{"compound": "(100) silicon with a 2×1 dimer reconstruction and every dimer atom singly H-terminated", "system": "etch step (*Si)2(*SiH)SnF + HF(g) + H2O(g) → (*Si)2SnF2 + *SiH2 + H2O(g) (HF breaking the Sn-Si dimer bond, with H2O as the proton's relay; Sn in place of the reacting Si atom), A_cell = 1.18 nm²", "method": "transition-state theory on RPBE//r2SCAN+rVV10", "remark": "r2SCAN+rVV10 missed its lab check on barriers", "log₁₀ of the surface reaction rate constant k (s⁻¹) from the adsorbed state at 25 °C": -12.0, "log₁₀ of the surface reaction rate constant k (s⁻¹) from the adsorbed state at 250 °C": -1.6, "log₁₀ of the surface reaction rate constant k (s⁻¹) from the adsorbed state at 600 °C": 3.8}